DFT results

Compound; Symmetry; Method; Result
Sr2PdCuSb2; P-6m2, no. 187; r²SCAN+rVV10; enthalpy of formation -0.92 eV atom⁻¹
La3Sb2Se; P-3m1; r²SCAN+rVV10; "CIE 1976 lightness 65; CIE 1976 a* coordinate 0.00; CIELAB b* 0.00; chroma (C*ab) 0.00"
Y4P3; R-3m; r²SCAN+rVV10; "CIE 1976 lightness 58; CIE 1976 a* coordinate 12; CIELAB b* -8; chroma (C*ab) 15"
CrSi2-type WAl2; -; r2SCAN meta-GGA; "Bader volume averaged over W sites 29.2 Å3; Bader volume averaged over Al sites 8.2 Å3"
C6H5NS4; P2_1/c, no. 14; r²SCAN+rVV10; "energy above the convex hull 276 meV per atom; E_coh per atom 4.57 eV atom⁻¹; mass per unit volume 1.72 g cm⁻³"
HfZr2Al; P4/mmm, no. 123; r2SCAN meta-GGA; "real part of the dielectric function at 633 nm 1.0; imaginary part of the relative permittivity at 633 nm 22"
RbUO3Cl; P21/m; r2SCAN meta-GGA; "modulus of elasticity in shear 15.9 GPa; Young's modulus 39.8 GPa; negative ratio of transverse to axial strain 0.25; mass per unit volume 5.30 g cm⁻³; bulk modulus 22.4 GPa; AU 2.2"
KNaCuF6; P312, no. 149; r²SCAN shifted to the HSE06 gap; "calculated absorption onset relative to the band gap 0.03 eV; threshold energy for direct absorption of 10 per micrometer 3.47 eV; direct optical absorption coefficient α at λ = 589 nm 2.1 per μm; ideal solar cell efficiency η (thickness L = 0.5 μm, direct absorption) 7.0 %"
Mn3Ge; Pmmn, no. 59; r2SCAN meta-GGA; "CIE 1976 lightness 76; CIE 1976 a* coordinate 0.00; CIELAB b* 2; chroma (C*ab) 2"
CeI2Br2; C2/c, no. 15; r²SCAN+rVV10; "5d orbital population per Ce atom (occupied states) 2.1; 4f orbital population per Ce atom (occupied states) 1.0; centroid of the occupied Ce 4f PDOS (E_VBM = 0) -0.72 eV; 5p orbital population per I atom (occupied states) 5.1; centroid of the occupied I 5p PDOS (E_VBM = 0) -1.26 eV; 4p orbital population per Br atom (occupied states) 5.2"
ZrGaH; Pnma, no. 62; r2SCAN meta-GGA; "4d orbital population per Zr atom (occupied states) 3.1; Zr 4d-band center vs. EF (occupied states) -3.08 eV; 4s orbital population per Ga atom (occupied states) 1.0; Ga 4s-band center vs. EF (occupied states) -7.57 eV; 4p orbital population per Ga atom (occupied states) 2.3; Ga 4p-band center vs. EF (occupied states) -3.55 eV"
SrPdCu2Ga4; R-3m; r2SCAN meta-GGA; V/N 18.0 Å3/atom
MgNiPt6; P4/mmm, no. 123; r2SCAN meta-GGA; total magnetic moment per atom 0.00 Bohr magnetons per atom
Fr2PtBi2; Cmcm, no. 63; r²SCAN+rVV10; "distance between the nearest platinum and bismuth atoms 2.75 angstrom; distance between the nearest francium and platinum atoms 3.44 angstrom; distance between the nearest francium and bismuth atoms 3.93 angstrom"
C11H18CdO10; P-1, no. 2; r²SCAN+rVV10; "Pugh ratio (K/G) 2.80; longitudinal speed of sound 4.09 km s⁻¹; transverse sound velocity 2.01 km s⁻¹; Debye-averaged speed of sound 2.26 km s⁻¹; Debye temperature θD 324 K; theoretical minimum κL 1.0 W/(m·K)"
VMoPd3; C2/m, no. 12; r2SCAN meta-GGA; "V 3d partial density of states at the Fermi level per eV per V atom 1.36; Mo 4d partial density of states at the Fermi level per eV per Mo atom 1.08; Pd 4d partial density of states at the Fermi level per eV per Pd atom 0.38"
Ca2PbMgBr8; P2/m; r²SCAN+rVV10; calculated minimum vertical band gap in the presence of SOC 3.33 eV
Sc5HfZn4; P4/mmm, no. 123; r2SCAN meta-GGA; worst-axis ρ0λ 35.6 ×10⁻¹⁶ Ω m²
C13H21ClO4; P-1, no. 2; r²SCAN+rVV10; "distance between the nearest hydrogen and oxygen atoms 0.98 angstrom; distance between the nearest carbon and hydrogen atoms 1.09 angstrom; distance between the nearest carbon and oxygen atoms 1.22 angstrom; dNN(C–C) 1.50 angstrom; distance between the nearest carbon and chlorine atoms 1.83 angstrom"
La2Au3Zn; Fmmm, no. 69; r2SCAN meta-GGA; "CIE 1976 lightness 82; CIE 1976 a* coordinate 7; CIELAB b* 9; chroma (C*ab) 11"
LaPtP; P63/mmc; r2SCAN meta-GGA; "mean Bader effective charge QB of La 1.70 e; mean Bader effective charge QB of Pt -0.94 e; mean Bader effective charge QB of P -0.76 e"
LiSO3Cl; C2/m, no. 12; HSE06 hybrid DFT; "calculated Eg (direct) 6.44 eV; calculated Eg (with SOC) 6.44 eV"
BaSrPdIn; R3m; r²SCAN+rVV10; "ħω_p 3.30 eV; root mean square (RMS) electron velocity on the Fermi surface 4.41 ×10⁵ m/s; ρλ 22.1 ×10⁻¹⁶ Ω m²; min. plasma freq. 2.77 eV; Drude plasma energy (maximum over directions) 3.53 eV; ρλ along the most favorable axis 19.4 ×10⁻¹⁶ Ω m²"
C12H12Cl2N2Zn; P21/m; r²SCAN+rVV10; "Bader volume averaged over N sites 13.6 Å3; Bader volume averaged over H sites 6.6 Å3; Bader volume averaged over Zn sites 11.9 Å3; Bader volume averaged over C sites 10.1 Å3; Bader volume averaged over Cl sites 33.8 Å3"